Simulation summary

Y<sub>5</sub>Mg [P-6m2]; MS1; mean density of states in a window of roughly ±0.2 eV centred on E<sub>F</sub>: 1.745 states/eV per atom
Mo<sub>3</sub>C<sub>2</sub> [C2/m]; DFT (PBEsol); mean density of states in a window of roughly ±0.2 eV centred on E<sub>F</sub>: 0.566 states/eV per atom
InZr<sub>3</sub> [I4/mmm]; DFT (PBEsol); mean density of states in a window of roughly ±0.2 eV centred on E<sub>F</sub>: 0.939 states/eV per atom; average v<sub>F</sub>: 3.124 10⁵ m/s; directionally averaged bare plasma frequency: 3.907 eV; unscreened plasma energy in the basal plane: 4.310 eV; ħω_p,c: 2.939 eV; product of resistivity and electron mean free path, averaged over directions: 12.25 10⁻¹⁶ Ω m²
hcp iridium, (11-20)-plane biaxial strain: +3.6%; r2SCAN meta-GGA; mean density of states in a window of roughly ±0.2 eV centred on E<sub>F</sub>: 1.250 states/eV per atom; average v<sub>F</sub>: 5.197 10⁵ m/s; energy difference ΔE with respect to the unstrained lattice: 76.26 meV per atom; average of the two in-plane principal stresses (tension taken as positive): 22.43 GPa
Y<sub>2</sub>BiO<sub>2</sub> [I4/mmm], uniaxial [100] strain of +3%; mBEEF; mean density of states in a window of roughly ±0.2 eV centred on E<sub>F</sub>: 0.119 states/eV per atom; uniaxial normal stress (compression negative): 2.599 GPa
ZrSi<sub>2</sub>CGe<sub>2</sub> [Imm2]; HISS; mean density of states in a window of roughly ±0.2 eV centred on E<sub>F</sub>: 0.253 states/eV per atom
AlTe (aluminum monotelluride) [Fm-3m]; DFT-LDA; mean density of states in a window of roughly ±0.2 eV centred on E<sub>F</sub>: 0.431 states/eV per atom; average v<sub>F</sub>: 10.08 10⁵ m/s
BaAuZnGe<sub>2</sub> [I4mm]; r2SCAN+SOC; mean density of states in a window of roughly ±0.2 eV centred on E<sub>F</sub>: 0.315 states/eV per atom
PbGe<sub>2</sub> [Imm2]; vdW-DF3-opt1; mean density of states in a window of roughly ±0.2 eV centred on E<sub>F</sub>: 0.139 states/eV per atom
Ti3HfCN3 [P4/mmm]; WC; mean density of states in a window of roughly ±0.2 eV centred on E<sub>F</sub>: 0.379 states/eV per atom
rocksalt titanium nitride, under biaxial strain of +2% in the (111) plane, other dimensions fixed; SCAN+rVV10; mean density of states in a window of roughly ±0.2 eV centred on E<sub>F</sub>: 0.427 states/eV per atom; average v<sub>F</sub>: 7.001 10⁵ m/s; energy difference ΔE with respect to the unstrained lattice: 18.30 meV per atom; average of the two in-plane principal stresses (tension taken as positive): 12.67 GPa
AlNiP [P-6m2], on the lattice of MgNiP; r2SCAN meta-GGA; mean density of states in a window of roughly ±0.2 eV centred on E<sub>F</sub>: 0.419 states/eV per atom; average v<sub>F</sub>: 7.437 10⁵ m/s; maximum spin magnetic moment on a single atom: 0.000 μ_B
Sc<sub>2</sub>C (discandium carbide) [P-3m1]; r2SCAN meta-GGA; mean density of states in a window of roughly ±0.2 eV centred on E<sub>F</sub>: 0.776 states/eV per atom; average v<sub>F</sub>: 2.203 10⁵ m/s
Mo<sub>4</sub>WRu [P4/mmm], in the unit cell of Ta<sub>4</sub>WRu; DFT (PBEsol); mean density of states in a window of roughly ±0.2 eV centred on E<sub>F</sub>: 1.034 states/eV per atom; directionally averaged bare plasma frequency: 4.462 eV; unscreened plasma energy in the basal plane: 4.748 eV; ħω_p,c: 3.827 eV; product of resistivity and electron mean free path, averaged over directions: 10.36 10⁻¹⁶ Ω m²; ρλ figure of merit for basal-plane transport: 8.718 10⁻¹⁶ Ω m²
MgMo2Pt3 [P4/mmm]; MS-B86bl (remark: doubtful: the average over energy may be far from the value at the Fermi level itself, and can even change the other way); mean density of states in a window of roughly ±0.2 eV centred on E<sub>F</sub>: 0.661 states/eV per atom
Y4SiGeS2 [I-4m2]; rev-vdW-DF2 (remark: doubtful: the average over energy may be far from the value at the Fermi level itself, and can even change the other way); mean density of states in a window of roughly ±0.2 eV centred on E<sub>F</sub>: 0.218 states/eV per atom
AgZr<sub>2</sub>Al [P4/mmm], in the unit cell of MgZr<sub>2</sub>Al; HSE12s; mean density of states in a window of roughly ±0.2 eV centred on E<sub>F</sub>: 0.796 states/eV per atom; average v<sub>F</sub>: 5.092 10⁵ m/s
BaAu [P6<sub>3</sub>/mmc]; HSE03; mean density of states in a window of roughly ±0.2 eV centred on E<sub>F</sub>: 0.532 states/eV per atom; average v<sub>F</sub>: 4.692 10⁵ m/s
MgY<sub>2</sub>Cd [P4mm]; LAK; mean density of states in a window of roughly ±0.2 eV centred on E<sub>F</sub>: 0.969 states/eV per atom; average v<sub>F</sub>: 3.837 10⁵ m/s
InHfSb [P4/nmm]; HSE06 hybrid DFT; mean density of states in a window of roughly ±0.2 eV centred on E<sub>F</sub>: 0.262 states/eV per atom; C11: 89.52 GPa; C12: 100.1 GPa; C13: 49.23 GPa; C33: 170.4 GPa; C44: 37.71 GPa
CoMg [Pm-3m]; optPBE-vdW; mean density of states in a window of roughly ±0.2 eV centred on E<sub>F</sub>: 1.654 states/eV per atom; average v<sub>F</sub>: 2.322 10⁵ m/s; DOS spin polarization near E<sub>F</sub>: -80.55 %; maximum spin magnetic moment on a single atom: 0.728 μ_B
Mo<sub>6</sub>RhAg [Pm-3]; DFT (PBEsol); mean density of states in a window of roughly ±0.2 eV centred on E<sub>F</sub>: 1.120 states/eV per atom; polycrystalline shear modulus in the Voigt-Reuss-Hill approximation: 61.90 GPa; E<sub>VRH</sub>: 172.2 GPa; C11: 470.0 GPa; C12: 158.8 GPa; C44: 29.62 GPa
La<sub>2</sub>NiCuC [P4/mmm]; DFT-LDA; mean density of states in a window of roughly ±0.2 eV centred on E<sub>F</sub>: 0.800 states/eV per atom
Pd<sub>5</sub>Ge<sub>2</sub>Si<sub>3</sub> [P4/mmm], in the unit cell of Ru<sub>5</sub>Ge<sub>2</sub>Si<sub>3</sub>; HSE06 hybrid DFT; mean density of states in a window of roughly ±0.2 eV centred on E<sub>F</sub>: 0.239 states/eV per atom
MgSnCu<sub>3</sub>Ag [R3m]; HSE12s; mean density of states in a window of roughly ±0.2 eV centred on E<sub>F</sub>: 0.134 states/eV per atom
ScPdGe [P-62m], in the unit cell of TiPdGe; MS-PBEl; mean density of states in a window of roughly ±0.2 eV centred on E<sub>F</sub>: 0.536 states/eV per atom
Mn<sub>2</sub>CoGa [F-43m]; rSCAN; mean density of states in a window of roughly ±0.2 eV centred on E<sub>F</sub>: 0.243 states/eV per atom; average v<sub>F</sub>: 6.902 10⁵ m/s; DOS spin polarization near E<sub>F</sub>: 72.34 %; maximum spin magnetic moment on a single atom: 3.619 μ_B
TiPt<sub>5</sub>P [P4/mmm]; DFT (PBEsol); mean density of states in a window of roughly ±0.2 eV centred on E<sub>F</sub>: 0.610 states/eV per atom
Ta<sub>3</sub>V<sub>3</sub>CN<sub>2</sub> [P3m1]; DFT (PBEsol); mean density of states in a window of roughly ±0.2 eV centred on E<sub>F</sub>: 0.499 states/eV per atom; polycrystalline shear modulus in the Voigt-Reuss-Hill approximation: 137.4 GPa; E<sub>VRH</sub>: 350.6 GPa; C11: 483.2 GPa; C12: 140.1 GPa; C13: 159.5 GPa
Ru3Sn2Si [Cmmm]; r2SCAN+rVV10; mean density of states in a window of roughly ±0.2 eV centred on E<sub>F</sub>: 0.296 states/eV per atom
SrCaPd<sub>2</sub>Zn [Imm2]; AM05; mean density of states in a window of roughly ±0.2 eV centred on E<sub>F</sub>: 0.405 states/eV per atom
Ga<sub>2</sub>NSb [Pmc2<sub>1</sub>], uniaxial [100] strain of +1.2%; HISS; mean density of states in a window of roughly ±0.2 eV centred on E<sub>F</sub>: 0.093 states/eV per atom; energy difference ΔE with respect to the unstrained lattice: 1.119 meV per atom; uniaxial normal stress (compression negative): 1.595 GPa